With r2SCAN+rVV10 on r2SCAN geometries, we obtain for an Mo atom dissolved interstitially in amorphous In2O3 (q = +6, mean over supercells) (remark: not checked against measurements; a learned potential made the glass; a saddle is unconfirmed; a lower path may be missing) an Em for migration 10 Å away from the lowest-energy site of 5.46 eV.